the reaction SiHOH* → OH* + SiH* on Mo(110)
functional: rev-vdW-DF2
O–Si distance in the transition state, breaking bond: 2.45 Å
absolute value of the transition-state imaginary frequency, frozen slab: 145 cm⁻¹
q_Bader(ads) at the TS: -0.68 e
ZPE difference between transition state and initial state: -0.02 eV

the reaction SiO* → O* + Si* on Ir(111)
functional: rev-vdW-DF2
O–Si distance in the transition state, breaking bond: 2.17 Å
absolute value of the transition-state imaginary frequency, frozen slab: 270 cm⁻¹
q_Bader(ads) at the TS: 0.13 e
ZPE difference between transition state and initial state: -0.04 eV